{"formula": "Si", "case": "Ge_Si–Pt_Si, total magnetic moment 1 μB for q = +1 and 0 μB for q = 0", "xc": "HSE06 hybrid DFT", "remark": "the spin is unsure; the pair isn't bound at some charges; such values missed their lab check", "relaxation energy (charge +1, from the geometry of charge 0) [eV]": 0.15, "Huang Rhys factor (charge +1, from the geometry of charge 0)": 15, "effective phonon energy (charge +1, along the +1/0 configuration coordinate) [meV]": 10, "relaxation energy (charge 0, from the geometry of charge +1) [eV]": 0.18, "Huang Rhys factor (charge 0, from the geometry of charge +1)": 12, "effective phonon energy (charge 0, along the +1/0 configuration coordinate) [meV]": 16}
{"formula": "monoclinic HfO2", "case": "Mg_Hf–Va_O, oxygen site having 3 hafnium neighbours, mean distance 2.08 Å, excess of spin-up over spin-down worth 0 μB at charge +2 and 1 μB at charge +1", "xc": "HISS", "remark": "one charge is never the lowest (negative U); from an extrapolated curve; such values missed their lab check", "relaxation energy (charge +2, from the geometry of charge +1) [eV]": 3.56}
{"formula": "4H-SiC", "sg": "P63mc", "case": "Si on C's site next to interstitial H, on the hexagonal site of C, net spin 0 μB at charge +1 and 1 μB at charge 0, in a metastable form at charge +1", "xc": "r2SCAN meta-GGA", "remark": "one charge is never the lowest (negative U); such values missed their lab check", "relaxation energy (charge +1, from the geometry of charge 0) [eV]": 0.85}
{"formula": "alpha-Al2O3", "sg": "R-3c", "case": "N_O, total magnetic moment 0 μB for q = +1 and 1 μB for q = 0", "xc": "HSE06 hybrid DFT", "remark": "the spin is unsure; a lower electronic state was found; such values missed their lab check", "relaxation energy (charge +1, from the geometry of charge 0) [eV]": 1.86, "relaxation energy (charge 0, from the geometry of charge +1) [eV]": 5.08}